Si(111), with one F on each top Si atom, etch step (*Si)2SiF2 + H2O(g) → (*Si)SiF2(OH) + *SiH (H2O breaking the Si-Si back bond; once the site has reacted with 1 F2), 1.15 nm² cell
functional: r²SCAN+rVV10
remark: an adsorbed atom starts beneath the surface; other bonds change too
change in the cell's outward dipole (with the products adsorbed, from the surface before the step): 0.26 e Å

AlCl2F(ads) → AlClF(ads) + Cl(ads) on CoAl(110) with mixed Al/Co termination
functional: harmonic transition-state theory on optB88-vdW//rev-vdW-DF2
remark: the same calculation in rev-vdW-DF2 missed its lab check on barriers
log10 of the forward rate constant in s⁻¹ (200 °C): 11.7
log10 of the forward rate constant in s⁻¹ (300 °C): 11.9
log10 of the forward rate constant in s⁻¹ (400 °C): 12.0
log10 of the backward rate constant in s⁻¹ (300 °C, per site at unit coverages): 10.0
log10 of the reaction probability per collision from the gas (300 °C): 0.0